DFT results

K2MoCl4Br2 in C2/m by r2SCAN -> maximum local spin moment 1.504 Bohr magnetons
Mg2PN3 in Cmc21, Nb substituting for Mg, 1 in 12 by PBEsol (remark: doubtful: two programs disagree under PBEsol) -> maximum local spin moment 1.271 Bohr magnetons
Ag3In2GaSe6 in C2, Pb substituting for In (site 1 of 3), 1 in 4 by LMBJ -> maximum local spin moment 0.165 Bohr magnetons
MnSbS2Cl in Pnma, (010) surface, 5.7 Å film by PBEsol (remark: not the ground state) -> maximum local spin moment 4.143 Bohr magnetons
LuH2O2Cl in Pnma, point defect N_O (site 1 of 2), 1 of 16 replaced by DD-RSH-CAM (remark: doubtful: the result may have an error that comes from the set-up or the analysis) -> maximum local spin moment 0.278 Bohr magnetons
wolframite-type GaTaO4 in P2/c, Se substituting for Ga, 1 in 4 by r2SCAN (remark: doubtful: differences from other cells or methods may come from unequal k-meshes, smearings or other settings) -> maximum local spin moment 0.261 Bohr magnetons
(1 0 0)-oriented perovskite GdNiO3 surface in Pnma, 8.2 Å thick by PBEsol -> maximum local spin moment 6.852 Bohr magnetons
FePtO3 in Cmmm by r2SCAN-L -> maximum local spin moment 3.683 Bohr magnetons